Calculated properties

2H-aluminum nitride, complex formed by a substitutional Sc impurity at the Al site and a substitutional Be impurity at the Al site (Sc<sub>Al</sub>–Be<sub>Al</sub>), C1 geometry, q = +1 / RPBE at r2SCAN's lattice / mean distance from Be to 3 N neighbours (for the defect's Be, 72-site cell, one k-point) 1.699 Å
wurtzite gallium nitride, complex formed by the Be interstitial and a substitutional Mg impurity at the Ga site (Be<sub>i</sub>–Mg<sub>Ga</sub>), defect charge +1, Cs point symmetry / PBEsol at r2SCAN's lattice / mean distance from Be to 3 N neighbours (for the defect's Be) 1.686 Å